Compound	System	Method	Remark	Result
θ-TaN(0001), with a full layer of NH in the places of the next N	reaction N-H* + SiMe3(NMe2) → N-SiMe3* + HNMe2 (first ligand exchange), 0.89 nm² cell	r2SCAN+rVV10	its electronic state is in doubt	q_B(reacting H, TS) 0.48 e; q_B(reacting Si, TS) 2.81 e
hydroxylated α-Al2O3(0001) surface with 15.3 nm⁻² of bridging OH	reaction O-H* + In(acac)3 → O-In(acac)2* + Hacac (first ligand exchange), 1.37 nm² cell	r2SCAN+rVV10	crowded by its periodic images; charges from the smooth valence density	net charge on the reacting H atom from Bader analysis of the transition state 0.69 e; net charge on the reacting In atom from Bader analysis of the transition state 2.05 e
hydroxylated MgO(111), with 13.1 bridging OH per nm²	reaction O-H* + Ti(NMe2)4 → O-Ti(NMe2)3* + HNMe2 (first ligand exchange), 0.91 nm² cell	r2SCAN+rVV10	crowded by its periodic images; charges from the smooth valence density	net charge on the reacting H atom from Bader analysis of the transition state 0.56 e; net charge on the reacting Ti atom from Bader analysis of the transition state 2.12 e; net charge on the reacting N atom from Bader analysis of the transition state -1.27 e